First-principles data

crystal & space group & case & method & remark & result \\
\hline
tetragonal Ca$_{4}$Sb$_{2}$N & I4/mmm & - & HSE06 hybrid DFT & - & DOS within ~0.2 eV of E$_{F}$ 0.405 states/eV per atom \\
fluorite PaO$_{2}$(110) surface & - & 7.6 Å thick layer & HSE06 hybrid DFT & - & DOS within ~0.2 eV of E$_{F}$ 0.445 states/eV per atom \\
tetragonal Ca$_{5}$Mg$_{4}$Y(110) surface & P4/mmm & 8.2 Å thick layer & r2SCAN meta-GGA & doubtful & DOS within ~0.2 eV of E$_{F}$ 0.991 states/eV per atom \\
hexagonal ordered Hf$_{2}$In$_{0.5}$Ga$_{0.5}$N & P-6m2 & - & r2SCAN meta-GGA & - & DOS within ~0.2 eV of E$_{F}$ 0.289 states/eV per atom \\
monoclinic Co$_{2}$V$_{2}$O$_{7}$(010) surface & C2/m & 12.7 Å thick layer & DFT (PBEsol) & - & DOS within ~0.2 eV of E$_{F}$ 0.662 states/eV per atom; spin polarization near the Fermi level -99.92 %; highest spin moment of any atom 2.445 μ_B \\
Hf3Te2 & I4/mmm & sheet, 1 layer & r2SCAN+D3(BJ) & - & DOS within ~0.2 eV of E$_{F}$ 0.396 states/eV per atom \\
orthorhombic AgInBi & Immm & - & SOGGA & - & DOS within ~0.2 eV of E$_{F}$ 0.423 states/eV per atom \\
monoclinic TaSnSSe$_{3}$ & Pm & - & DFT-LDA & - & DOS within ~0.2 eV of E$_{F}$ 0.407 states/eV per atom \\
tetragonal LaSnSe(100) surface & P4/nmm & 8.4 Å thick layer & r2SCAN+SOC & - & DOS within ~0.2 eV of E$_{F}$ 0.328 states/eV per atom \\
rhombohedral AlNbC$_{2}$(11-20) surface & R-3m & 6.2 Å thick layer & DFT (PBEsol) & doubtful & DOS within ~0.2 eV of E$_{F}$ 0.211 states/eV per atom \\
orthorhombic ZrRh$_{2}$(100) surface & Pnma & 11.1 Å thick layer & vdW-DF-cx & - & DOS within ~0.2 eV of E$_{F}$ 0.847 states/eV per atom \\
tetragonal MoPd$_{7}$(100) surface & I4/mmm & 5.8 Å thick layer & r2SCAN meta-GGA & - & DOS within ~0.2 eV of E$_{F}$ 1.123 states/eV per atom \\